Calculated properties

Compound & Symmetry & System & Functional & Remark & Ionization potential [eV] \\
\hline
Cl2 K1 Tl1 (11-20) & #160 & 6.5 Å thick layer & r2SCAN+SOC & - & 5.93 \\
O7 Se1 Te2 & - & Bi(Te) defect in a sheet, 1-in-8 replacement & HISS & - & 9.37 \\
Mg4CdTe5 & R3m & (11-20) surface, 4.6 Å film & SCAN & - & 6.06 \\
As1 P1 Sr2 Zn1 & - & (100) slab, around 14 Å in thickness, indices relative to the ordered structure's axes & PBEsol+D3(BJ) & - & 3.10 \\
K2 Na1 Nb1 Se4 (100) & #121 & 8.0 Å thick layer & TASK & doubtful: the cells may differ in a second way, such as a distortion that only some of them made, so their differences needn't come from the stated change & 6.05 \\
ordered Mg0.2Cd0.6Hg0.2Te (010) & #8 & 9.2 Å thick layer & WC & - & 5.33 \\
ordered In0.25Al0.75As (11-20) & #156 & 6.1 Å thick layer & r2SCAN & - & 5.63 \\
Be2ZnTe3 & Cc & (010) surface, 6.1 Å film & r2SCAN+rVV10 & - & 5.57 \\
Ca1 O6 Ta2 (010) & #12 & 7.6 Å thick layer & PBEsol & - & 6.54 \\
Pb3Sn2Se2Te3 & C2/m & (100) surface, 12.7 Å film & HSE06 & - & 4.48 \\
Al1 As2 Ga2 P1 (010) & #44 & 7.9 Å thick layer & vdW-DF2 & - & 5.30 \\
Ir1 P2 (010) & #14 & 14.5 Å thick layer & r2SCAN & - & 5.10 \\